Calculated properties

crystal	case	method	remark	result
zero-bias junction of FE Hf0.5Zr0.5O2(001) (Pca2_1) with Ta-terminated TaN(111) on both sides	8 cation planes thick, ordered alloy, rock-salt TaN strained to fit the film, abrupt single-domain model, polarization counted from cubic fluorite, with 1/2 O removed and 1/2 N added for each outermost cation at its top interface, polarized away from the top interface	TASK on r2SCAN+rVV10 geometries	not checked against measurements; an electrode reconstructed; an electrode reconstructed in the reference capacitor	Δ(E_CBM − EF) at the top interface relative to the stoichiometric termination 0.36 eV
α-cristobalite SiO2(101) with 4.9 single silanols per nm²	reaction O-InMe2* + MeOH → O-InMe(OMe)* + CH4 (co-reactant's ligand exchange; following O-H* + InMe3 → O-InMe2* + CH4; the grafted In is bonded to one O and one OH of the surface), 1.63 nm² cell	r2SCAN+rVV10	-	lower bound on the imaginary frequency of the transition state 1096 cm^-1
the first intermediate in the aqueous cleavage of the W-N bond of WO2(OH)-NHWO2OH (a cluster model of the oxidised surface of a nitride of W) by HO2⁻ (keeping its O-O bond)	3 further explicit waters, etchant at 1 mol/L, a path on which the metal first binds the new group; at this point: with the bond whole and a new group other than water on the metal	ωB97M-V/SMD//B3LYP-D4	-	W-N WBO (bond to leaving group) 0.65; IAO charge on the central W atom 2.00 e; IAO atomic charge on the departing N atom -0.98 e
Ga2O3 (amorphous)	Ga atom (bonded to 5 O; 3.96 Å from the defect) at interstitial H (charge -1; as a hydroxyl; nearest metals Ga at 2.3 Å, Ga at 2.3 Å, Ga at 2.4 Å, Ga at 2.5 Å and Ga at 2.9 Å)	LAK on r2SCAN geometries	such values missed their lab check; a learned potential made the glass; metals trap two of the electrons; includes a lasting rearrangement of the glass	C_Q (e²qQ/h) of ⁷¹Ga -23.4 MHz